Computed values

clean monoclinic HfO2(001) slab, surface Hf atom (bonded to 4 O, and to N of the adsorbate; 0.7 Å below the adsorbate-free surface's top heavy atom) beside intact adsorbed SiMe2(NMe2)2, 0.95 nm⁻² coverage
functional: HSE06 ΔSCF on r2SCAN+rVV10 geometries
remark: its lab check passed, but had no case like this; the surface is metastable, as it has a lower form; its calibration, in a metal, may not carry over; a bond of the surface opens; less sure for a transition metal in a compound
Hf 4f7/2 core-level binding energy (CLBE, from the surface's pre-adsorption vacuum level, aligned to one measured peak): 22.26 eV